NbVN2 [Pmm2], neutral V-on-Nb antisite, 32-atom cell; GGA-PBEsol; average outward displacement of the defect's nearest neighbors: -0.044 Å; max. displacement of host atoms: 0.050 Å
TiMo [No. 65], (100) surface plane, 7.8 Å thick film; EAM (force field); E$_{surf}$: 2.02 J m-2
HfNi$_2$Si$_2$ [No. 139], at a (001) biaxial strain of -1.6%; BLYP; density of states N(E) averaged over approximately E$_F$ ± 0.4 eV: 0.548 states/eV per atom
Ni2Au2In3Sn3 [P3m1]; GGA-PBEsol; density of states N(E) averaged over approximately E$_F$ ± 0.4 eV: 0.345 states/eV per atom
CoNiAlAs [No. 26], (010) surface plane, 5.7 Å thick film; AM05 (remark: doubtful: it includes the strain energy of another functional's geometry); E$_{surf}$: 2.47 J m-2
SnSi$_4$C$_5$ [No. 160], neutral vacancy on the silicon sublattice (V$_\text{Si}$) (site 2 of 4), supercell size: 40 atoms; DFT-LDA (remark: doubtful); net spin magnetisation per cell: 0.178 Bohr magnetons; maximum local spin moment: 0.098 Bohr magnetons
Pd$_2$SiGe [No. 26], (010) surface plane, 18.5 Å thick film; r²SCAN; E$_{surf}$: 1.60 J m-2
Ti$_2$Ga [No. 194]; GGA-PBEsol; density of states N(E) averaged over approximately E$_F$ ± 0.2 eV: 1.155 states/eV per atom
EuGe2-type CaSi$_2$ [No. 164], (11-20) surface plane, 7.8 Å thick film; GGA-PBEsol; density of states N(E) averaged over approximately E$_F$ ± 0.2 eV: 0.339 states/eV per atom
corundum-type In2O3 [R-3c], neutral H interstitial, 40-atom cell; r²SCAN; max. displacement of host atoms: 0.289 Å
Ti$_3$Pb, (0001) surface slab, thickness ≈ 10 Å; GGA-PBEsol; calculated E$_{gap}$: 0.00 eV
scheelite-type HfGeO$_4$, neutral germanium on the hafnium site (Ge$_\text{Hf}$), relative to the pure elements, supercell of 24 atoms; GGA-PBEsol (remark: doubtful: it includes the strain energy of another functional's geometry); formation energy E$_f$: 8.21 eV
LiBeIrCu [F-43m], (110) surface, 5.9 Å film; GGA-PBE (remark: doubtful: it includes the strain energy of another functional's geometry); E$_{surf}$: 1.48 J m-2
α-CuInSe$_2$, (110) surface plane, 6.1 Å thick film; HSE; calculated E$_{gap}$: 1.45 eV [experimental value: bulk CuInSe2 (chalcopyrite, I-42d): band gap = 1.04 eV]
β-Si$_3$N$_4$, oxygen atom occupying a nitrogen lattice site (O$_\text{N}$) (site 2 of 2), 12.5% O substitution; GGA-PBE; calculated widest gap in the density of states around E$_F$: 3.811 eV; calculated electronic gap between occupied and empty levels: 0.000 eV [experimental value: undoped Si3N4 (amorphous): band gap = 5.0 eV (approximate value)]
ZnCl$_2$ [No. 122], (110) surface plane, 7.8 Å thick film; HSE06@PBE; CBM depth below vacuum: 3.41 eV
CoNiAl$_2$ [No. 10], copper atom occupying a nickel lattice site (Cu$_\text{Ni}$), 12.5% Cu substitution; GGA-PBE; lattice constant a: 4.219 Å; unit-cell parameter b: 2.719 Å; unit-cell parameter c: 4.722 Å; ⟨d$_{NN}$⟩ (dopant site, 12-fold coordination): 2.632 Å; relative change in mean atomic volume: 0.454 %
PbSi$_4$C$_5$ [No. 160]; PET-OMat-S (machine-learned potential); mean atomic volume: 11.9 Å³ per atom
InGaAlN3 [P3m1]; PET-OMAD-S (machine-learned potential); incompressibility: 164 GPa
NbSiC$_2$, (11-20) surface slab, thickness ~8 Å, W replacing the outermost Nb atoms; optB88-vdW; density of states at the Fermi energy: 0.364 states/eV per atom
Cu3Au-type Au$_3$Li, palladium atom occupying a lithium lattice site (Pd$_\text{Li}$), 12.5% Pd substitution; r²SCAN (remark: doubtful); density of states N(E) averaged over approximately E$_F$ ± 0.4 eV: 0.271 states/eV per atom
BiSbTe3, sheet; PBE+D3(BJ) (remark: doubtful); CBM depth below vacuum: 4.53 eV
TaNbO5 [Pm]; GGA-PBEsol; lattice constant a: 3.840 Å; unit-cell parameter b: 3.857 Å; unit-cell parameter c: 6.788 Å
Sb$_4$Se$_3$Te$_3$, bismuth atom occupying a selenium lattice site (Bi$_\text{Se}$) (site 3 of 3) in a sheet, site fraction 1/6; HSEsol (remark: doubtful); calculated widest gap in the density of states around E$_F$: 0.673 eV; net spin magnetisation per cell: 0.499 Bohr magnetons; maximum local spin moment: 0.055 Bohr magnetons
H$_2$CdO$_2$, phosphorus atom occupying an oxygen lattice site (P$_\text{O}$) in a sheet, 12.5% P substitution; DFT-LDA (remark: doubtful); WF: 3.30 eV
fcc La [Fm-3m], (111) surface, 11.8 Å film; RPBE (remark: doubtful: it includes the strain energy of another functional's geometry); E$_{surf}$: 0.62 J m-2
TiWAl$_4$ [No. 38], neutral vacancy on the titanium sublattice (V$_\text{Ti}$), supercell size: 36 atoms; GGA-PBE; average outward displacement of the defect's nearest neighbors: -0.039 Å; max. displacement of host atoms: 0.129 Å
Ca$_3$Au [No. 62], (100) surface plane, 7.8 Å thick film; GGA-PBEsol; WF: 2.56 eV
VNbO$_4$ [No. 44], (100) surface plane, 6.0 Å thick film; GGA-PBEsol; calculated E$_{gap}$: 0.00 eV
Sn3SiGe4 [P-43m], Al substituting for Sn, 1 in 12; GGA-PBE (remark: doubtful: it includes the strain energy of another functional's geometry); substitutional energy: -0.08 eV
antiperovskite Na$_3$OCl, phosphorus atom occupying an oxygen lattice site (P$_\text{O}$), 12.5% P substitution; GGA-PBEsol; lattice constant a: 4.601 Å; ⟨d$_{NN}$⟩ (dopant site, 6-fold coordination): 2.516 Å; relative change in mean atomic volume: 8.173 %
HfTiGe$_2$Si$_2$ [No. 22]; PET-OMat-S (machine-learned potential); Voigt–Reuss–Hill shear modulus: 84.34 GPa; Young's modulus E in the Hill approximation: 205.5 GPa